PBEsol ΔSCF on r2SCAN+rVV10 geometries run on 2×1-reconstructed Si(100) slab with both atoms of every dimer singly H-terminated, surface Si atom (bonded to 3 Si, and to N of the adsorbate; level with the adsorbate-free surface's top heavy atom) beside the adsorbed product of the step Si-H* + Hf(NEtMe)4 → Si-NEtMe* + HfH(NEtMe)3, surface concentration Γ = 0.85 nm⁻² (remark: the product may have lower forms) finished: Si 2p3/2 core ionization energy (relative to the vacuum level of the surface with no adsorbate, calibrated using one experimental peak) = 104.45 eV, Si 2p3/2 CLS relative to the substrate component = 0.46 eV
PBEsol ΔSCF on r2SCAN+rVV10 geometries run on clean monoclinic HfO2(-111) slab, Si atom (in C4H12NSi; bonded to N and 2 C, and to O of the surface) of reacted SiMe2(NMe2)2 (split into C4H12NSi (on Hf and O) and C2H6N (on Hf)), surface concentration Γ = 0.76 nm⁻² (remark: its lab check passed, but had no case like this; other products may be lower) finished: Si 2p3/2 core ionization energy (relative to the vacuum level of the surface with no adsorbate, calibrated using one experimental peak) = 106.70 eV
r2SCAN ΔSCF on r2SCAN+rVV10 geometries run on bare α-Al2O3(0001), Si atom (in SiH2; bonded to 2 H, and to 3 O of the surface) of reacted SiH2Cl2 (split into SiH2 (on O) and 2 × Cl (on Al)), coverage 0.73 per nm² (remark: its lab check passed, but had no case like this; other products may be lower) finished: Si 2p3/2 core ionization energy (relative to the vacuum level of the surface with no adsorbate, calibrated using one experimental peak) = 106.58 eV
RPBE ΔSCF on r2SCAN+rVV10 geometries run on bare Ru(0001) slab, Si atom (in C8H20N2Si; bonded to 2 N, and to 2 Ru of the surface) of reacted SiH2(NEt2)2 (split into C8H20N2Si (on Ru) and 2 × H (on Ru)), surface concentration Γ = 0.63 nm⁻² (remark: its lab check passed, but had no case like this; other products may be lower) finished: BE(Si 2p3/2) relative to the Fermi edge with single-line experimental calibration = 100.27 eV
PBEsol ΔSCF on r2SCAN+rVV10 geometries run on CoSi2(111) (bare, Si-Co-Si termination), surface Si atom (bonded to 3 Co and 3 Si, and to O of the adsorbate; 0.1 Å below the adsorbate-free surface's top heavy atom) beside intact adsorbed iPrOH, surface concentration Γ = 0.91 nm⁻² (remark: its lab check passed, but had no case like this) finished: BE(Si 2p3/2) relative to the Fermi edge with single-line experimental calibration = 99.82 eV, Si 2p3/2 CLS relative to the substrate component = 0.25 eV
r2SCAN ΔSCF on r2SCAN+rVV10 geometries run on bare NiSi(010), in the setting Pnma, whose b is the shortest axis, surface Si atom (bonded to 4 Ni and Si, and to S of the adsorbate; level with the adsorbate-free surface's top heavy atom) beside intact adsorbed SOCl2, coverage 0.89 per nm² (remark: its lab check passed, but had no case like this; the thin slab distorts; the surface is metastable, as it has a lower form; at best metastable, as a reacted form is lower) finished: BE(Si 2p3/2) relative to the Fermi edge with single-line experimental calibration = 99.61 eV, Si 2p3/2 CLS relative to the substrate component = 0.04 eV, initial-state Si 2p3/2 chemical shift referenced to the substrate signal = 0.15 eV, relaxation contribution to the Si 2p3/2 chemical shift with respect to the substrate peak = -0.11 eV
r2SCAN ΔSCF on r2SCAN+rVV10 geometries run on amorphous SiO2 surface at a coverage of 4.1 Si-CH3 groups per nm², surface Si atom (bonded to 4 O; 2.2 Å below the adsorbate-free surface's top heavy atom) beside reacted Cl2 (split into CH3Cl (with CH3 from the slab, with no bond to the surface) and Cl (on Si)), surface concentration Γ = 0.69 nm⁻² (remark: its lab check passed, but had no case like this; one small patch, and a learned potential made the glass; other products may be lower) finished: Si 2p3/2 core ionization energy (relative to the vacuum level of the surface with no adsorbate, calibrated using one experimental peak) = 108.09 eV, Si 2p3/2 CLS relative to the substrate component = 0.00 eV, initial-state Si 2p3/2 chemical shift referenced to the substrate signal = -0.11 eV, relaxation contribution to the Si 2p3/2 chemical shift with respect to the substrate peak = 0.11 eV
r2SCAN ΔSCF on r2SCAN+rVV10 geometries run on TiSi2(001) (Strukturbericht C54, clean surface), surface Si atom (bonded to Si and 4 Ti, and to Ta of the adsorbate; level with the adsorbate-free surface's top heavy atom; one of 2 alike) beside reacted Ta(NtBu)(NEt2)3 (split into C12H29N3Ta (on Si and Ti) and C4H10N (on Si and Ti)), surface concentration Γ = 0.64 nm⁻² (remark: its lab check passed, but had no case like this; the thin slab distorts; the surface is metastable, as it has a lower form; other products may be lower) finished: BE(Si 2p3/2) relative to the Fermi edge with single-line experimental calibration = 98.54 eV, Si 2p3/2 CLS relative to the substrate component = -0.43 eV, initial-state Si 2p3/2 chemical shift referenced to the substrate signal = -0.31 eV, relaxation contribution to the Si 2p3/2 chemical shift with respect to the substrate peak = -0.12 eV